Simulation summary

crystal & space group & case & experiment & functional & remark & result \\
\hline
β-Sn2P2O7 & - & - & Sn2P2O7 (amorphous): density 4.009 g/cm³ (288.6 K) & r2SCAN meta-GGA & - & density 3.95 g/cm³; energy above competing phases -10 meV/atom; cohesive energy 5.08 eV/atom \\
CaPtZn & Pnma & - & - & r²SCAN+rVV10 & - & density 8.59 g/cm³; cohesive energy 4.17 eV/atom; states at Fermi level 0.32 per eV per atom \\
α-NiS & - & Li interstitial defect & - & r2SCAN meta-GGA & with one Ni atom pushed out of its site & voltage for one added Li atom -0.04 V; volume that one added Li atom takes up 12.9 Å³ \\
PrRhI & P-3m1 & - & - & r²SCAN+D4 & - & shear modulus 14 GPa; Young's modulus 37 GPa \\
Na2La2Ti3O10 & I4/mmm & - & - & r2SCAN meta-GGA & - & shear modulus 67 GPa; Young's modulus 173 GPa \\
Sc3RhO6 & R-3 & Rh-site vacancy & - & r²SCAN, against HSE06's band edges & - & defect's deepest level, from the nearer band edge 1.11 eV \\
Na3LiHf2S6 & C2/m & - & - & HSE06 hybrid DFT & - & energy of formation -1.63 eV/atom \\
HgBeS2 & I-42d & - & - & r²SCAN, at 300 K with vibrations & - & volume at 300 K with vibrations by r2SCAN 19.43 Å³ per atom \\
Hg2In2S & R-3m & (12-35)-oriented surface & - & r²SCAN+rVV10 & - & surface energy 0.51 J/m2 \\
ZnTiN2 & Pna2_1 & (110)-oriented surface & - & r²SCAN+rVV10 & - & ionization energy 4.93 eV \\
Sr2MnZrO6 & Fm-3m & - & - & r²SCAN+U & - & density 5.58 g/cm³ \\
CdI2-type SiS2 & P-3m1 & (0001) surface & - & r²SCAN+rVV10 & - & surface energy 0.15 J/m2 \\
ReRh2Pt & P4/mmm & - & - & r2SCAN meta-GGA & - & density 17.02 g/cm³; energy above competing phases 14 meV/atom; cohesive energy 6.13 eV/atom; states at Fermi level 0.84 per eV per atom \\
HgZn3O4 & Pmn21 & interstitial Li & - & r2SCAN meta-GGA & may include the filling of a band & binding energy of one added Li atom 1.58 eV; voltage for one added Li atom 1.58 V \\
CaSb2Te4 & R-3m & - & - & HSEsol & - & volume 31.9 Å³/atom \\
YPt2Si & Pnma & - & - & r2SCAN meta-GGA & - & net moment 0.00 μB/atom \\
MgCdSi2As4 & I-4 & Al interstitial defect & - & the study of a defect in DD-RSH-CAM (with r²SCAN's lattice and size correction) & - & defect's donor level by DD-RSH-CAM, below the conduction-band bottom 0.33 eV; defect's acceptor level by DD-RSH-CAM, above the valence-band top 1.61 eV; defect's deepest level by DD-RSH-CAM, from the nearer band edge 0.93 eV \\
tetragonal perovskite BaTiO3 & - & substitutional In on the Ti site & - & r²SCAN, against HSE06's band edges & - & defect's acceptor level, above the valence-band top 0.32 eV; defect's deepest level, from the nearer band edge 0.32 eV \\
TlSbSeS & P-1 & - & - & r²SCAN+rVV10 & - & bulk modulus 25 GPa \\
BaPbSi2O6 & P2_1 & (101)-oriented surface & - & r2SCAN meta-GGA & - & surface energy 0.73 J/m2 \\
Ti3Ru2 & P4/mmm & - & - & r2SCAN meta-GGA & - & density 7.69 g/cm³; energy above competing phases 25 meV/atom; cohesive energy 5.99 eV/atom; states at Fermi level 0.63 per eV per atom \\
MnAl2Si & P6_3/mmc & - & - & r2SCAN meta-GGA & - & energy of formation -0.18 eV/atom \\
La2Ga2Si & Cmcm & - & - & r²SCAN+rVV10 & - & bulk modulus 73 GPa \\
HgZnGe2As4 & I-4 & - & - & r2SCAN meta-GGA & - & shear modulus 37 GPa; Young's modulus 93 GPa \\
ZrAgIn & F-43m & - & - & r2SCAN meta-GGA & - & volume 22.6 Å³/atom \\
Cu3Au4 & I4/mmm & (001) surface & - & RPBE & on (001), next to Au & barrier to splitting gaseous H2 in RPBE 1.17 eV; transition-state energy for splitting H2 in RPBE 1.17 eV; energy of H2's fragments side by side in RPBE 0.62 eV \\
YNiAl2 & Cmcm & - & - & DFT (PBEsol) & - & energy of formation -0.66 eV/atom \\
NaAgBi & P-6m2 & - & - & r2SCAN meta-GGA & - & volume 25.2 Å³/atom \\
Sr2RuNbO6 & P4/mbm & - & - & r2SCAN meta-GGA & the magnetic order is undecided & largest atomic moment 0.70 μB; magnetisation 0.11 T; size of the spin polarisation at Fermi level 83 %; lead of parallel spins over the best other order 0.0 meV per magnetic atom \\
Mg4TeSe3 & R3m & - & - & r²SCAN+rVV10 & - & density 3.46 g/cm³; energy above competing phases 35 meV/atom; cohesive energy 3.55 eV/atom \\
La6CoPb2 & Fm-3m & - & - & r2SCAN meta-GGA & - & energy of formation -0.47 eV/atom \\
Ti4NbC3N2 & R-3m & (10-110)-oriented surface & - & the study of adsorption in HSE06 (starting from r²SCAN's structures) & - & adsorption energy of Cl by HSE06 -1.088 eV \\